r2SCAN molecular dynamics gives the recoil ejection of SiCl3 from the surface of α-quartz SiO₂(0001) with 9.7 geminal silanol groups per nm², after substitution of Cl for OH at 9.7 per nm² (surface-normal impulse toward the vacuum on all of SiCl₃, linked to the slab by 1 Si–O bond, its Si located 1.94 Å below the uppermost atom, 1.44 nm² cell at 0 K) (remark: not checked against measurements) an estimated outward translational kinetic energy of emitted SiCl₃ far from the surface, given a recoil of 15.58 eV of 0.73 eV, an estimated outward translational kinetic energy of emitted SiCl₃ far from the surface, given a recoil of 16.35 eV of 0.70 eV, an estimated outward translational kinetic energy of emitted SiCl₃ far from the surface, given a recoil of 18 eV of 1.06 eV and an estimated outward translational kinetic energy of emitted SiCl₃ far from the surface, given a recoil of 18.99 eV of 2.39 eV.